Nb (Im-3m), under (123)[-1-11] shear, all other stress components relaxed
functional: r2SCAN
remark: the structure may change to another form before the highest stress
interatomic distance of the Nb-Nb neighbours stretched most by the load at 2.4% strain in shear: 3.310 Å
interatomic distance of the Nb-Nb neighbours stretched most by the load at 3.5% strain in shear: 3.316 Å
interatomic distance of the Nb-Nb neighbours stretched most by the load at 5.2% strain in shear: 3.337 Å
interatomic distance of the Nb-Nb neighbours stretched most by the load at 7% strain in shear: 3.362 Å
interatomic distance of the Nb-Nb neighbours stretched most by the load at 10.5% strain in shear: 3.418 Å
interatomic distance of the Nb-Nb neighbours stretched most by the load at 14% strain in shear: 3.479 Å